DFT results

| Compound | System | Theory | Remark | Result |
|---|---|---|---|---|
| non-polar Pbcn phase of HfO$_{2}$ with 6.25% of the cations replaced by Si and 6.25% by Ce | stress-free, one quasi-random Hf28Si2Ce2O64 cell | r2SCAN+rVV10 | - | effective coordination number of silicon 5.2; average bond distance of Si to its bonded neighbors 1.795 angstrom; effective coordination number of hafnium 5.7; average bond distance of Hf to its bonded neighbors 2.078 angstrom; effective coordination number of cerium 6.2; average bond distance of Ce to its bonded neighbors 2.242 angstrom |
| P42/nmc tetragonal Hf$_{0.5}$Zr$_{0.5}$O$_{2}$ containing 6.25% silicon and 6.25% cerium on the metal sites | stress-free, one quasi-random Hf14Zr14Si2Ce2O64 cell | r2SCAN+rVV10 | the tetragonal cell is distorted, and is tetragonal only on average | effective coordination number of silicon 4.0; average bond distance of Si to its bonded neighbors 1.659 angstrom; effective coordination number of hafnium 6.3; average bond distance of Hf to its bonded neighbors 2.122 angstrom; effective coordination number of zirconium 6.2; average bond distance of Zr to its bonded neighbors 2.129 angstrom |